We ran r2SCAN+rVV10 on polar orthorhombic (Pca21) Hf0.5Zr0.5O2 with Y on 6.25% of the cation sites and compensating vacancies on 1.56% of the O sites ((111) thin film, in-plane biaxial strain -3%, one Hf15Zr15Y2O63 quasirandom supercell, homogeneous ferroelectric switching along the polar/spacer layer-exchange path) (remark: this method missed its lab check; real films switch at far lower fields) and found that its theoretical intrinsic coercivity from the steepest slope of the polarization-reversal path, forward is 9.0 MV/cm and its intrinsic coercive field from the maximum slope of the switching path, backward is 5.6 MV/cm. We ran RPBE on rescaled r2SCAN geometries on interstitial C in TiSi (Pnma) (most stable site, C taken from diamond) (remark: not checked against measurements) and found that its solution energy without ZPE correction is 1.57 eV. When an In atom (bonded to 6 O at 2.10 to 2.31 Å) in non-crystalline In–Ga–Zn oxide with [In]:[Ga]:[Zn] = 2:1:1 (defect-free quenched configuration #6) is calculated with LAK on r2SCAN geometries (remark: such values missed their lab check, which had only other elements; a learned potential made the glass), the ¹¹⁵In quadrupolar coupling constant C_Q is 136 MHz. We ran r2SCAN+rVV10 on one triplet O2 molecule in porous carbon-doped oxide (SiCOH) with a methyl-to-silicon ratio of 2:3 (Si27C18O45H54 supercell) (transition state with closest guest–host pair O···H at 2.75 Å, in one cell's bottleneck centred 2.62 Å from the nearest atom of the glass without the guest) (remark: the glass is a bond-switching model; the search can miss sites where the gas takes an electron or reacts; a lower path may be missing; the top is approximate, as no saddle converged) and found that its ω_harm of the guest (highest mode, fixed host) is 1630 cm⁻¹, its 2nd highest harmonic frequency of the guest (host atoms fixed) is 60 cm⁻¹, its rigid-host harmonic frequency ω of guest mode 3 (in descending order of frequency) is 60 cm⁻¹ and its 4th highest harmonic frequency of the guest (host atoms fixed) is 50 cm⁻¹. When the gas-phase dissociation Mo(NtBu)2F2 → Mo(NtBu)2F + F is calculated with PBE0-D3(BJ)//ωB97X-D3(BJ) (remark: not checked against measurements), the bond cleavage energy at 0 K is 5.36 eV. When the gas-phase dissociative ionization e⁻ + Mo(CO)2(N2) → Mo(CO)(N2)⁺ + CO + 2 e⁻ is calculated with CCSD(T)//ωB97X-D3(BJ) (remark: not checked against measurements; a large triples correction), the 0 K thermochemical limit for the reaction is 8.43 eV. When the Co + Re system (two neutral atoms in free space) (lowest-lying state found, central collision (b = 0), energy in the centre-of-mass frame) is calculated with scalar-relativistic ωB97M-V (remark: not checked against measurements), the minimum approach distance at an energy of 300 eV is 0.849 angstrom, the minimum approach distance at an energy of 1000 eV is 0.644 angstrom and the minimum approach distance at an energy of 3000 eV is 0.469 angstrom. We ran r2SCAN+rVV10 on the clean TiN(100) surface after uptake of 8.4 H atoms/nm² (0.71 nm² surface cell) (remark: a rebuilt layer, which a real surface needn't reach) and found that its WF is 3.37 eV and its Φ(modified) − Φ(unmodified) is 0.56 eV. We ran scalar-relativistic ωB97M-V on the H + Re system (two neutral atoms in free space) (lowest state found, referenced to the free atoms) (remark: not checked against measurements) and found that its interaction potential at an internuclear distance of 0.3 Å is 504.1 eV, its interaction potential at an internuclear distance of 0.35 Å is 346.8 eV and its interaction potential at an internuclear distance of 0.4 Å is 246.5 eV. When gaseous HfMe(NMe2)2 (name: bis(dimethylamido)(methyl)hafnium) is calculated with ωB97X-D3(BJ), the zero-point vibrational energy (ZPVE) is 5.365 eV. We ran rev-vdW-DF2//r2SCAN+rVV10 on CF2 adsorbed on bare α-Al2O3(0001) (coverage 0.73 per nm², reacted: split into CF (on Al and O) and F (on Al), 1 C-F bond opened) (remark: not checked against measurements; other products may be lower) and found that its E_ads for reactive adsorption from the gas phase (negative if exothermic) is -2.56 eV. When wurtzite Al0.75Sc0.25N carrying Ca on the cation sublattice at 2.08% site occupancy and O on the anion sublattice at 2.08% site occupancy (single-domain, fully relaxed Al35Sc12CaN47O supercell, one special quasi-random structure) is calculated with DFT (PBEsol) (remark: not checked against measurements), the elastic stiffness constant C11 is 301 GPa, the elastic stiffness constant C12 is 144 GPa, the elastic stiffness constant C13 is 127 GPa, the elastic stiffness constant C33 is 217 GPa and the elastic stiffness constant C44 is 94 GPa. We ran r2SCAN on r2SCAN+rVV10 geometries on the reaction Si-H + HBr → Si-Br + H2 of one molecule with one Si-H bond in hydrogenated amorphous silicon carbonitride (SiCN:H) with 39% H (modelled as Si36N22C28H54) (at one 1.5 Å bond picked as typical, with the attacked Si bonded to 1 H, 1 N and 2 C, and the leaving H to 1 Si) (remark: not checked against measurements; the glass is a bond-switching model) and found that its pre-reactive complex energy relative to the separated reactants (free molecule and empty glass) is -0.23 eV. When the reaction Ru(CH3C(O)CC(CH3)O)(acac)* → Ru(acac)* + CH3C(O)CC(CH3)O* on Al-terminated RuAl(100) (acac: acetylacetonate) is calculated with RPBE//rev-vdW-DF2 (remark: the barrier may be far too high, as the path may not begin at the reactant's lowest pose), the barrier height from the adsorbed reactant to the transition state is 2.05 eV. When the gas-phase reaction Al(N(CH3)2)2(MeCp) → Al(cyclo[C(CH2)CHCHCHCH])(N(CH3)2) + HN(CH3)2 is calculated with PBE0-D3(BJ) (remark: the same calculation in ωB97M-V missed its lab check on main-group barriers; the saddle lies below the separated products), the enthalpy of activation at 298 K for a single step is 127.2 kJ/mol and the single-step activation entropy at 298 K and 1 bar is -31 J/(mol K). We ran r2SCAN meta-GGA on a free-standing (100) nanofilm (thickness 0.18 nm) of cubic Cu (Fm-3m, #225) (1 monolayer) and found that its g(EF), electronic density of states per atom at the Fermi level is 0.283 states/(eV atom). We ran scalar-relativistic r2SCAN on the Pd + Sb system (two neutral atoms in free space) (lowest electronic state found, positive when Sb carries the partial positive charge) and found that its dipole moment function μ(R) at R = 1.4 Å is 0.32 D, its dipole moment function μ(R) at R = 1.5 Å is -0.16 D, its dipole moment function μ(R) at R = 1.6 Å is -0.53 D, its dipole moment function μ(R) at R = 1.8 Å is -0.49 D, its dipole moment function μ(R) at R = 2 Å is -0.61 D and its dipole moment function μ(R) at R = 2.2 Å is -1.64 D. When the reaction C2H5O* + H2 → EtOH + H* at a full inhibitor layer of ethanol (bound by EtOH → C2H5O* + ½ H2; 6.7 per nm²) on clean (110) facet of W (surface cell area 1.48 nm², p = 10 Pa) is calculated with transition-state theory on r2SCAN+rVV10 (remark: this method missed its lab check on layers' densities and losses; a barrierless path may exist; the saddle may be that of another motion), the log10 of the reverse rate constant in s⁻¹ at 250 °C is 10.7 and the log10 of the probability of reaction per gas-surface collision at 250 °C is -6.4. We ran scalar-relativistic LDA on the Al + Bi system (two neutral atoms in free space) (lowest state found, referenced to the free atoms) (remark: not checked against measurements) and found that its interaction potential at an internuclear distance of 0.25 Å is 10095.5 eV, its interaction potential at an internuclear distance of 0.3 Å is 6496.6 eV, its interaction potential at an internuclear distance of 0.35 Å is 4396.0 eV, its interaction potential at an internuclear distance of 0.4 Å is 3078.3 eV, its interaction potential at an internuclear distance of 0.45 Å is 2202.5 eV and its interaction potential at an internuclear distance of 0.5 Å is 1606.7 eV. When zinc at the (20-21)[1-210] symmetric tilt grain boundary in hcp ruthenium (solute on the Ru site 2.4 Å away from the interface plane, boundary area of 0.72 nm² per solute atom) is calculated with r2SCAN meta-GGA (remark: this method missed its lab check), the E_seg relative to a substitutional site in bulk Ru (negative if bound) is -0.12 eV. We ran RPBE on r2SCAN+rVV10 geometries on a shorted capacitor of tetragonal (P4mm) BaTiO3 (001) between Pt(001) electrodes (17 cation planes thick, ending in BaO, at -3% biaxial strain, fcc Pt strained to fit the film, single domain) (remark: not checked against measurements; an interface reacted) and found that its out-of-plane electric field Ez inside the film (negative if antiparallel to P) is 0.8 MV/cm. When an O atom (neighbours Ga at 1.83 Å (which has 4 O), Ga at 1.85 Å (3 O), Zn at 2.09 Å (5 O); 3.67 Å from the defect) at an O vacancy (charge +1; the missing O was bonded to 1 In and 3 Ga; nearest metals Ga at 2.0 Å, Ga at 2.3 Å, Ga at 2.4 Å, In at 2.5 Å and Ga at 3.7 Å) in am-InGaZnO4 is calculated with LAK on r2SCAN geometries (remark: not checked against measurements; a learned potential made the glass; it may ionize in a larger cell; this form is never the stable one in HSE06), the ¹⁷O isotropic hyperfine coupling constant is -55.2 MHz, the smallest-magnitude principal component of the oxygen-17 hyperfine interaction is -46.4 MHz, the intermediate-magnitude principal value of the ¹⁷O hyperfine tensor is -46.5 MHz and the ¹⁷O hyperfine principal value (largest in magnitude) is -72.6 MHz. When interstitial F diffusion in orthorhombic TiSi2 (Fddd, #70) (a < b < c setting, along [010], the slowest diffusion direction) is calculated with PBEsol + harmonic transition-state theory on rescaled r2SCAN geometries and vibrations (remark: not checked against measurements; most of the impurity would be trapped at vacancies, so a measured diffusivity would be lower), the log₁₀ D (D in m²/s) at 100 °C is -13.8, the log₁₀ D (D in m²/s) at 400 °C is -10.7, the log₁₀ D (D in m²/s) at 800 °C is -9.2, the Arrhenius activation energy Ea of diffusion at 400 °C is 0.51 eV and the common logarithm of the diffusion frequency factor D₀ in m²/s at 400 °C is -6.8. When the gas-phase dissociative ionization e⁻ + GaHMeCl → GaMeCl + H⁺ + 2 e⁻ is calculated with CCSD(T)//ωB97X-D3(BJ) (remark: not checked against measurements), the 0 K thermochemical limit for the reaction is 16.96 eV. When 4-atom Ir cluster on the Ag(111) surface (unreacted on the surface) is calculated with r2SCAN+rVV10 (remark: this method missed its lab check), the energy of the heaped or upright form less the flat-lying form is 1.54 eV. When a 3-atom iridium cluster adsorbed on the α-cristobalite SiO2(101) surface bearing 2.4 trimethylsiloxy and 2.4 OH groups per nm² (unreacted on the surface) is calculated with r2SCAN+rVV10 (remark: this method missed its lab check; may include a change of the surface itself; an atom lies within the surface; rests on an intact structure that is metastable against reacting with the surface), the energy of the heaped or upright form less the flat-lying form is 0.22 eV. We ran r2SCAN+rVV10 on tricarbonyl(trimethylenemethane)ruthenium adsorbed on a full inhibitor layer of acetic acid (bound by AcOH → C2H3O* + O* + ½ H2; 3.9 per nm²) on clean (110) facet of Mo (1.54 nm² supercell) (remark: not checked against measurements; the inhibitors move aside, over an unknown barrier) and found that its energy change on adsorption of the intact molecule (negative if bound) is -0.52 eV. We ran r2SCAN-D4//ωB97X-D3(BJ) on the gas-phase dissociative electron attachment e⁻ + Ru(allyl)Cl(CO)3 → RuCl(CO)3 + allyl⁻ (remark: not checked against measurements) and found that its 0 K thermochemical limit for the reaction is 2.12 eV. We ran r2SCAN+rVV10 on a substrate-free ZrO2 film 5 cation layers thick, cut parallel to the (101) plane of the tetragonal P42/nmc crystal (indexing cell 3.6 Å × 3.6 Å × 5.2 Å, H2O uptake of 3 per 45 Å² per side) (remark: not checked against measurements) and found that its mean d(M–O_3c) at the surface is 2.12 angstrom, its average Bader charge of 3-fold coordinated surface O is -1.31 e, its mean d(M–O_4c) at the surface is 2.26 angstrom, its average Bader charge of 4-fold coordinated surface O is -1.34 e, its average bond length of surface OH bonded to 1 metal atom is 2.08 angstrom and its mean net Bader charge of OH attached to 1 cation at the surface is -0.69 e. When In_i in amorphous Ti42C17N41 (relaxation started from the biggest holes in the network, averaged over sites) is calculated with PBEsol on r2SCAN geometries (remark: the same calculation in r2SCAN missed its lab check; a learned potential made the glass; other atoms move most in some hops; single hops understate the barrier to diffusion), the lowest single-hop migration barrier is 0.94 eV and the solution energy at the saddle point of the lowest-barrier hop, relative to bulk In is 1.88 eV. When the gas-phase ion-pair formation e⁻ + Fe(iPr-amd) → Fe⁻ + iPr-amd⁺ (rearranged) + e⁻ (iPr-amd: N,N'-diisopropylacetamidinato) is calculated with PBE0-D3(BJ)//ωB97X-D3(BJ) (remark: not checked against measurements; a ground state's spin is unsure), the 0 K thermochemical limit for the reaction is 8.27 eV. When the gas-phase oxidative addition Rh(C2H4)2(acac) + H2O → RhH(C2H4)2(acac)(OH) (acac: acetylacetonate) is calculated with ωB97X-D3(BJ), the Hirshfeld stockholder charge of the first reactant's rhodium atom is 0.36 e, the reacting O-H bond distance in reactant 2 is 0.96 angstrom, the Mayer bond order of the second reactant's reacting oxygen–hydrogen bond is 1.00 and the Hirshfeld charge of the oxygen atom in the second reactant is -0.33 e.